DFT results

The (110) facet of LiMg₂Pt (Fm3̄m, No. 225) (11.3 Å thin film) was studied in SevenNet-l3i5 (machine-learned potential), where its surface energy per unit area equals 0.64 J m⁻².